Calculated properties

pair of bare Cu(111) and, as its reference, amorphous SiO2 with 4.1 OH/nm², initial uptake of MoO2Br2 with no inhibitor, partial pressure of the precursor: 10 Pa | transition-state theory on rev-vdW-DF2//r2SCAN+rVV10 (no better than guessing on published processes) (remark: this method missed its lab check on sticking probabilities; first steps on ideal surfaces, not a film's selectivity; one patch of a glass that a learned potential made; the limits are for a further step that takes 1 s or no time; the slab has a lower form; this approach missed its lab check on selectivity) | lower limit of the common logarithm of the Cu(111)-to-SiO2 uptake-rate ratio at 250 °C: 0.1 | lower limit of the common logarithm of the Cu(111)-to-SiO2 uptake-rate ratio at 400 °C: -2.5 | lower limit of the common logarithm of the Cu(111)-to-SiO2 uptake-rate ratio at 550 °C: -4.2 | upper bound of log_10(r_Cu(111)/r_SiO2), r = uptake rate, at 250 °C: 6.5 | upper bound of log_10(r_Cu(111)/r_SiO2), r = uptake rate, at 400 °C: 6.2 | upper bound of log_10(r_Cu(111)/r_SiO2), r = uptake rate, at 550 °C: 5.9